At the r²SCAN+rVV10 level, Mg3Ge2O5(OH)4 in P31m shows a magnitude of the Ge quadrupole coupling constant of 28.8 MHz and a highest nuclear quadrupole resonance frequency of germanium of 4.81 MHz. At the r2SCAN level, Ag2SrBa2 in P4/mbm, #127 shows a magnitude of the Sr quadrupole coupling constant of 6.21 MHz, a highest nuclear quadrupole resonance frequency of strontium of 1.04 MHz, an electric field gradient Vzz at Ag of 3.75 ×10²¹ V/m² and a (Vxx − Vyy)/Vzz at the Ag site of 0.71.